First-principles data

1. CdSnAsSb [I212121]: AM05 formation energy -0.01 eV per atom
2. In7AsSb6 [I-4m2], neutral As-on-In antisite (As_In) (site 2 of 4), 28-atom supercell, elemental reference states: r2SCAN+SOC (remark: doubtful: it includes the strain energy of another functional's geometry) energy of formation 1.72 eV
3. ScMn2Al5 [I4/mmm], neutral Sc vacancy, 32-atom cell, from the pure elements: PET-OMat-S (machine-learned potential) energy of formation 2.28 eV
4. Nb3SnS6 [P6322], V substituting for Nb (site 2 of 2), 1 in 12: HISS mean density of states in a window of roughly ±0.4 eV centred on E_F 0.263 states/eV per atom
5. FeCo6Pd [P3m1]: EAM (force field) Voigt–Reuss–Hill shear modulus 54.72 GPa, aggregate Young's modulus Y (VRH) 148.6 GPa, elastic tensor component C11 243.3 GPa, elastic tensor component C12 156.7 GPa, elastic tensor component C13 116.6 GPa, elastic tensor component C33 304.1 GPa
6. La2Pd3CuAl4 [P-4m2], neutral Al-on-Pd antisite (4-fold site), 30-atom cell, from the pure elements: HSE (remark: doubtful: it includes the strain energy of another functional's geometry) energy of formation 0.92 eV
7. MgYSc2O [P4/mmm], neutral Sc interstitial, 30-atom cell: HSE mean density of states in a window of roughly ±0.4 eV centred on E_F 0.583 states/eV per atom
8. Sr3CuSn3 [P-1]: HSE mean density of states in a window of roughly ±0.4 eV centred on E_F 0.267 states/eV per atom
9. Y3AsS2 [P-3m1]: r2SCAN-L mean density of states in a window of roughly ±0.2 eV centred on E_F 0.384 states/eV per atom
10. Mo3RuFe8 [P3m1], neutral missing Fe atom (v_Fe) (site 2 of 4), 36 atoms per supercell: GGA-PBEsol mean density of states in a window of roughly ±0.4 eV centred on E_F 1.195 states/eV per atom, spin polarisation in the vicinity of the Fermi level 8.52 %, total magnetic moment per cell 21.86 μB, maximum site-projected spin moment 1.650 μB
11. InGe6Te8 [R-3], sheet, 1 layer: rMS-RPBEl vacuum work function 4.92 eV
12. Hf2NiAg3 (110) [P4mm], d_slab = 7.2 Å: GGA-PBEsol average nearest-neighbour interatomic distance 2.701 Å, z_max − z_min of the slab's atomic positions 4.949 Å, separation of the closest pair of atoms 2.525 Å